formula	symmetry	case	method	remark	result
Ho(OH)2Cl	P2_1/m	-	r2SCAN+rVV10	-	rms displacement along one axis at 0 K (Ho) 0.032 Å; rms displacement along one axis at 0 K (O) 0.057 Å; rms displacement along one axis at 0 K (H) 0.139 Å; rms displacement along one axis at 0 K (Cl) 0.056 Å
BaBi2Nb2O9	I4/mmm	-	DFT-r2SCAN	has imaginary modes	most imaginary phonon frequency -85 cm-1; highest phonon frequency 902 cm-1
ZnRuSbO6	P4_2nm	-	DFT-r2SCAN	-	rms displacement along one axis at 0 K (Zn) 0.041 Å; rms displacement along one axis at 0 K (Ru) 0.029 Å; rms displacement along one axis at 0 K (Sb) 0.029 Å; rms displacement along one axis at 0 K (O) 0.054 Å
CuSbTe2	Pnma	at 300 kelvin	r2SCAN+rVV10	-	median speed (heat carriers along the best direction) 1.2 km/s; median lifetime (heat carriers along the best direction) 16 ps